TlInF3(1 1 0) surface in C2/m, #12, 12.5 Å thick film by r2SCAN meta-GGA → electron affinity 3.21 eV
Nb4Pt5 in I4/mmm, #139 by DFT (PBEsol) → mean atomic volume 16.0 Å^3/atom
Ge2STe in R3m, (11-20) surface, 8.0 Å film by revTPSS → ionization potential (IP) 4.80 eV
PdNiAu6 in I4/mmm, (100) surface, 10.1 Å film by HSE06 hybrid DFT → calculated E_g 0.00 eV